TiS2 (I-42d) by DFT-HSE06 -> calculated band gap 2.22 eV [experimental value: TiS2 (CdI2 type, P-3m1): band gap 0.3 eV (single crystal)]
rhombohedral Al5ScN6 (R3, No. 146) by DFT-PBEsol (remark: without LO-TO splitting) -> highest zone-center phonon 742 cm-1
tetragonal Ni3PdCo3Fe (P-4m2, No. 115), -2.4% uniaxial strain along [001] by SevenNet-0 (machine-learned potential) -> volume 11.4 Å³/atom
monoclinic ordered Ge0.5Si2.5N4 (Pm, No. 6), +2% uniaxial strain along [100] by DFT-PBE -> hole mass (harmonic mean over directions) 1.136 m_e, energy relative to the unstrained cell 3.706 meV/atom, uniaxial stress, positive in tension 5.626 GPa